First-principles data

Within r²SCAN on HSE06 geometries, Fe on La's site in hexagonal La2O3 (P-3m1) (charge +1, spin 3, about Cs symmetry, nucleus: La with 7 O at 2.32 to 2.73 Å, 3.38 Å from the atom with the most spin, mean of 2 alike) is found to have a ∫(ρ↑ − ρ↓) dV over the atom's Voronoi cell of 0.002 electrons.
Al diffusion along the Σ13 (431)[-111] symmetric tilt grain boundary in fcc Cu was studied in r2SCAN (remark: this method missed its lab check), where its activation energy for diffusion along [-111] (including any defect formation energy) equals 1.41 eV and its activation energy for diffusion along [2-57] (including any defect formation energy) equals 1.48 eV.